{"formula": "the gas-phase abstraction Rh(EtCp)(cod) + OH → Rh(cyclo[C(CHCH3)CHCHCHCH])(cod) + H2O", "case": "cod: 1,5-cyclooctadiene", "xc": "transition-state theory with Eckart tunneling on PW6B95-D3(BJ)//ωB97X-D3(BJ)", "remark": "not checked against measurements; overstated, as the saddle lies below the reactants", "log10 of the bimolecular rate constant in cm³/(molecule·s) at 100 °C (high-pressure limit)": -9.4, "log10 of the bimolecular rate constant in cm³/(molecule·s) at 200 °C (high-pressure limit)": -9.9, "log10 of the bimolecular rate constant in cm³/(molecule·s) at 300 °C (high-pressure limit)": -10.3, "log10 of the bimolecular rate constant in cm³/(molecule·s) at 400 °C (high-pressure limit)": -10.6}